NaGeNO (space group Pca2<sub>1</sub>, #29)
functional: HSEsol
theoretical smallest direct gap: 4.413 eV

hexagonal Ni<sub>2</sub>In, at 6 GPa
functional: PBEsol
remark: doubtful
density of states within about 0.2 eV of the Fermi level: 0.638 states/eV per atom

MgLi5P (space group P4/mmm)
functional: PET-OMat-S (machine-learned potential)
shear modulus (Hill average): 11.92 GPa
Young's modulus (Hill average): 30.46 GPa
elastic constant C11: 54.91 GPa
elastic constant C12: 12.88 GPa
elastic constant C13: 15.38 GPa
elastic constant C33: 23.80 GPa

FeSbAs (space group Pmn21), +1% biaxial strain in the (001) plane
functional: LDA
lowest optical phonon at the zone centre (negative if imaginary): 94.26 cm⁻¹